Task: estimate the DFT-r2SCAN result for a free-standing (110) nanofilm (thickness 1.05 nm) of RuAl (ruthenium aluminide) [Pm-3m, no. 221] (5 atomic layers, with 7.9 F atoms/nm² adsorbed in an ordered layer on the top face) (remark: magnetic here, unlike the bulk, perhaps spuriously).
Answer: adsorbate height h_F measured from the film's topmost atom 1.26 Å and shortest F–Al adsorbate–substrate distance 1.96 Å

Task: estimate the LAK ΔSCF on r²SCAN geometries result for an In atom (with a share of the trapped electrons; neighbours O at 2.10, 2.12 and 2.19 Å; nearest metal Zn at 2.53 Å; 1.8 Å from the defect) at an O vacancy (charge 0; the missing O was bonded to 2 In and 1 Zn; nearest metals In at 1.8 Å, Zn at 2.1 Å, In at 2.5 Å, Ga at 3.1 Å and Ga at 3.6 Å) in reduced-density amorphous InGaZnO₄ (ρ = 5.24 g cm⁻³) (remark: not checked against measurements; a learned potential made the glass).
Answer: In 3d BE shift vs. mean In BE of the defect-free film 0.08 eV